First-principles data

Within HSE06 + spin-orbit coupling, electron carriers in Ca(HF2)2 in Fddd is found to have a thermopower at 900 K for a doping level of 1e+18 cm⁻³ of -564 μV K⁻¹, a thermopower at 900 K for a doping level of 1e+19 cm⁻³ of -367 μV K⁻¹ and a thermopower at 900 K for a doping level of 1e+20 cm⁻³ of -180 μV K⁻¹.